Calculated properties

* amorphous Ga-Zn oxide (Ga:Zn = 2:1), O atom (bonded to 1 Ga and 2 Zn; 3.98 Å from the defect) at interstitial H (charge +1; as a hydroxyl; nearest metals Ga at 2.4 Å, Zn at 2.5 Å, Ga at 2.5 Å, Ga at 2.6 Å and Zn at 3.3 Å): r2SCAN (remark: such values missed their lab check; a learned potential made the glass) NQCC C_Q for ¹⁷O 5.62 MHz, η_Q 0.15
* vacancy on the C site near the SiO₂-on-4H-SiC(11̄00) interface, 3.8 Å into the 4H-SiC from interface 2, at a site bonded to 4 Si: TASK (remark: one site in one model; the same calculation in HSE06 missed its lab check) effective Hubbard correlation energy U of the defect at charge +1 0.12 eV, effective Hubbard correlation energy U of the defect at charge 0 1.29 eV, effective Hubbard correlation energy U of the defect at charge -1 -0.24 eV